At the Boltzmann equation in r2SCAN+rVV10 level, CuAlTeS [Cc] shows a ratio of coherence conductivity κ_c to total lattice thermal conductivity κ_L at 300 K (BTE with the r2SCAN functional) of 1.02 %, a max-to-min anisotropy ratio of the phonon thermal conductivity at 300 K from r²SCAN BTE calculations of 1.28, a κ_lat along the lowest-conductivity axis (T = 300 K, BTE, r²SCAN) of 6.75 W m-1 K-1, a r2SCAN Boltzmann-equation mean phonon linewidth relative to frequency at 300 K of 2.03 % and an orientation-averaged phonon thermal conductivity at 300 K from r²SCAN Boltzmann transport calculations of 7.59 W m-1 K-1.

According to r2SCAN+rVV10, orthorhombic NaTeF5 [Pnma] has a computed energy gap of 5.86 eV.

At the r2SCAN+rVV10 level, monoclinic Ba2VS4 [P2_1/m] shows a computed smallest direct gap of 0.30 eV.

According to HSE06, hexagonal Ba3AsP2 [P-62m] has a computed smallest direct gap of 1.29 eV.